First-principles data

Q: What does r2SCAN+rVV10 give for monoclinic chromium tantalum niobium silicide CrTa₄NbSi₆ (P2/m)?
A: The density of states within about 0.4 eV of the Fermi level is 0.511 states/eV per atom, the spin polarisation near the Fermi level is 1.49 % and the largest spin moment on one atom is 2.842 μB.

Q: What does HLE17 give for 4Hc-tantalum diselenide (P6₃mc) ((0001) in-plane biaxial strain of -0.5%)?
A: The density of states within about 0.4 eV of the Fermi level is 0.703 states/eV per atom.

Task: estimate the r2SCAN+rVV10 result for monoclinic Ba₄CoNi₃Ga₈ intermetallic (Cm).
Answer: density of states within about 0.4 eV of the Fermi level 0.601 states/eV per atom

Task: estimate the vdW-DF result for orthorhombic cobalt nickel silicide CoNi₃Si₈ (Cmmm) ((010) in-plane biaxial strain of +0.75%).
Answer: density of states within about 0.4 eV of the Fermi level 0.255 states/eV per atom, energy relative to the unstrained cell 0.723 meV/atom and mean in-plane stress, positive in tension 1.045 GPa

Task: estimate the HSE06+D3(BJ) result for W3SnSe8 (P-6m2).
Answer: density of states within about 0.4 eV of the Fermi level 0.125 states/eV per atom

Task: estimate the LDA result for orthorhombic Al₆Mn (-2.4% strain applied along the [010] axis).
Answer: density of states within about 0.4 eV of the Fermi level 0.315 states/eV per atom

Q: What does r2SCAN give for orthorhombic GeBi₃O₇ (C222₁) (remark: doubtful: the average over energy may be far from the value at the Fermi level itself, and can even change the other way)?
A: The density of states within about 0.4 eV of the Fermi level is 0.273 states/eV per atom.

Q: What does HISS give for orthorhombic ZrRhGa intermetallic (Pnma)?
A: The density of states within about 0.4 eV of the Fermi level is 0.283 states/eV per atom and the energy relative to the P-62m structure is 33.78 meV/atom.

Task: estimate the r2SCAN+SOC result for rhombohedral zirconium tungsten niobium carbide Zr₂WNb₂C₅ (R-3m).
Answer: density of states within about 0.4 eV of the Fermi level 0.295 states/eV per atom

Q: What does r2SCAN+rVV10 give for trigonal ordered ZrSe₁.₆Te₀.₄ (P3m1) ((0001) in-plane biaxial strain of -2%)?
A: The density of states within about 0.4 eV of the Fermi level is 0.198 states/eV per atom, the energy relative to the unstrained cell is 9.060 meV/atom and the mean in-plane stress, positive in tension is -2.592 GPa.

Q: What does WC give for tetragonal Ru₂NiCuAl₂ intermetallic (P4mm)?
A: The density of states within about 0.4 eV of the Fermi level is 0.865 states/eV per atom.

Task: estimate the HSE06 result for tetragonal yttrium antimonide YSb₂ (P4/nmm).
Answer: density of states within about 0.4 eV of the Fermi level 0.424 states/eV per atom

Q: What does r2SCAN+rVV10 give for trigonal niobium titanium tin sulfide NbTi₂SnS₈ (P3m1)?
A: The density of states within about 0.4 eV of the Fermi level is 0.299 states/eV per atom.

Q: What does HSE06 give for HfZrCu2Ga2 (P-6m2) (-0.5% uniaxial strain along [0001])?
A: The density of states within about 0.4 eV of the Fermi level is 0.513 states/eV per atom, the energy relative to the unstrained cell is 0.244 meV/atom and the uniaxial stress, positive in tension is -0.474 GPa.

Task: estimate the LDA result for Ti4ZrSe10 (P-3m1) (+1.5% shear strain between [1-100] and [11-20]).
Answer: density of states within about 0.4 eV of the Fermi level 0.396 states/eV per atom

Q: What does r2SCAN+D3(BJ) give for SbTeSe4 (C2/c)?
A: The density of states within about 0.4 eV of the Fermi level is 0.353 states/eV per atom.